DFT results

crystal	symmetry	functional	result	measured
orthorhombic perovskite strontium hafnium oxide	#62	r²SCAN	electronic contribution to the dielectric constant 4.08; min ω_opt(Γ) 88 cm^-1; wavenumber of the highest vibrational mode at the Brillouin zone center with TO–LO splitting 813 cm^-1; average frequency of the IR-active modes 169 cm^-1	-
ScZr2O5Br	P21/m	r²SCAN	electronic contribution to the dielectric constant 4.45	-
Ti₂Nd₂O₅Se₂	#139	r²SCAN	electronic contribution to the dielectric constant 6.90; lowest optic-mode frequency ω_opt,min -48 cm^-1; wavenumber of the highest vibrational mode at the Brillouin zone center with TO–LO splitting 1018 cm^-1; greatest of the three principal refractive indices 2.65; largest principal component of the Born dynamical charge on titanium 7.97 e	-
Zr₅F₁₆	#126	r²SCAN	electronic contribution to the dielectric constant 4.35; lowest optic-mode frequency ω_opt,min 50 cm^-1; wavenumber of the highest vibrational mode at the Brillouin zone center with TO–LO splitting 574 cm^-1; greatest of the three principal refractive indices 2.51; largest principal component of the Born dynamical charge on zirconium 8.13 e	-
Ag₂BaSe₂	#141	r²SCAN	electronic contribution to the dielectric constant 5.89	-
ScF3	Pm-3m	r²SCAN	electronic contribution to the dielectric constant 2.12; lowest optic-mode frequency ω_opt,min 134 cm^-1; wavenumber of the highest vibrational mode at the Brillouin zone center with TO–LO splitting 672 cm^-1; greatest of the three principal refractive indices 1.46; largest principal component of the Born dynamical charge on scandium 3.90 e	-
La3SbO7	Cmcm	r²SCAN	electronic contribution to the dielectric constant 4.18; min ω_opt(Γ) 43 cm^-1; wavenumber of the highest vibrational mode at the Brillouin zone center with TO–LO splitting 725 cm^-1; average frequency of the IR-active modes 64 cm^-1	-
Na₃SbAs₂F₁₈	#148	r²SCAN	electronic contribution to the dielectric constant 1.87; min ω_opt(Γ) 46 cm^-1; wavenumber of the highest vibrational mode at the Brillouin zone center with TO–LO splitting 743 cm^-1	-
KCdF3	P4/mbm	r²SCAN	electronic contribution to the dielectric constant 2.24; min ω_opt(Γ) 31 cm^-1; wavenumber of the highest vibrational mode at the Brillouin zone center with TO–LO splitting 474 cm^-1	-
ZrBr₂ (zirconium(II) bromide)	#194	r²SCAN	electronic contribution to the dielectric constant 9.65	-
ordered Rb₀.₅Na₀.₅Br	#227	r²SCAN	electronic contribution to the dielectric constant 2.62	-
CsSbS₂	#15	r²SCAN	electronic contribution to the dielectric constant 4.51	-
Ta₂O₅ (tantalum(V) oxide)	#65	r²SCAN	electronic contribution to the dielectric constant 4.88	Ta2O5 (phase not stated): electronic permittivity 4.84 (refractive index squared)
Ag₃Co(CN)₆ (silver cobalticyanide)	#162	r²SCAN	electronic contribution to the dielectric constant 3.25; min ω_opt(Γ) 41 cm^-1; wavenumber of the highest vibrational mode at the Brillouin zone center with TO–LO splitting 2266 cm^-1	-
PbF₂ (lead difluoride)	#38	r²SCAN	electronic contribution to the dielectric constant 3.51; min ω_opt(Γ) 17 cm^-1; wavenumber of the highest vibrational mode at the Brillouin zone center with TO–LO splitting 374 cm^-1; average frequency of the IR-active modes 52 cm^-1	PbF2 (fluorite, Fm-3m): electronic permittivity 2.9 (approximate value)
Cs₂TeS₂	#36	r²SCAN	electronic contribution to the dielectric constant 4.72	-
HfBeF₆	#15	r²SCAN	electronic contribution to the dielectric constant 2.08; min ω_opt(Γ) 32 cm^-1; wavenumber of the highest vibrational mode at the Brillouin zone center with TO–LO splitting 939 cm^-1	-
Be₂K₂TeS₄	#12	r²SCAN	electronic contribution to the dielectric constant 5.23	-
beta-PbO	Pbcm	r²SCAN	electronic contribution to the dielectric constant 5.69; lowest optic-mode frequency ω_opt,min 50 cm^-1; wavenumber of the highest vibrational mode at the Brillouin zone center with TO–LO splitting 535 cm^-1	-
CdLi₂GeO₄	#121	r²SCAN	electronic contribution to the dielectric constant 3.39; min ω_opt(Γ) 111 cm^-1; wavenumber of the highest vibrational mode at the Brillouin zone center with TO–LO splitting 797 cm^-1; average frequency of the IR-active modes 217 cm^-1	-
Li₄BN₅	#10	r²SCAN	electronic contribution to the dielectric constant 3.00; min ω_opt(Γ) 142 cm^-1; wavenumber of the highest vibrational mode at the Brillouin zone center with TO–LO splitting 2219 cm^-1	-
celestite (strontium sulphate)	-	HSE	electronic contribution to the dielectric constant 2.58; min ω_opt(Γ) -34 cm^-1; wavenumber of the highest vibrational mode at the Brillouin zone center with TO–LO splitting 1290 cm^-1	-
HfTl₂F₆	#225	r²SCAN	electronic contribution to the dielectric constant 2.67; min ω_opt(Γ) -54 cm^-1; wavenumber of the highest vibrational mode at the Brillouin zone center with TO–LO splitting 588 cm^-1	-
Pb₂Cs₂Si₄O₁₁	#5	r²SCAN	electronic contribution to the dielectric constant 2.84; min ω_opt(Γ) 24 cm^-1; wavenumber of the highest vibrational mode at the Brillouin zone center with TO–LO splitting 1137 cm^-1	-